1. RbK₂PdF₅ (P4/mbm, tetragonal), (101) facet, F-terminated, with F, RbPd (out of RbPdF) and F beneath and, on the other side, terminated by F (out of RbPdF), with F, K, K and F beneath: r2SCAN average surface energy 0.43 J m-2, height of occupied surface states above the valence-band maximum (VBM) 0.90 eV, mean surface stress (f_xx + f_yy)/2 (tension positive) -0.2 N/m
2. Hf₃TaN (Pm-3m, cubic), (100) facet, HfTa-terminated, with Hf₂N beneath and, on the other side, Hf₂N-terminated, with HfTa beneath: r2SCAN average surface energy 1.99 J m-2, mean surface stress (f_xx + f_yy)/2 (tension positive) 2.9 N/m